At the DFT-PBEsol level, Na2SiS3 (space group C2/m) shows a volume of 22.2 Å³ per atom.

At the DFT-r2SCAN level, NbCo4Al3 (space group I4/mmm) (-1% biaxial strain in the (001) plane) shows a volume of 12.1 Å³ per atom.

According to DFT-r2SCAN, HfVMoGa4 (space group I-4m2) has a volume of 15.5 Å³ per atom.

According to DFT-PBEsol, CaRhSe3 (space group Cmcm) (+2% biaxial strain in the (001) plane) has a volume of 20.7 Å³ per atom.